Crystal; Symmetry; Theory; Remark; Hole mass (harmonic mean over directions) [m_e]
NaCsF₂; P4/mmm; DFT (PBEsol); doubtful; 1.337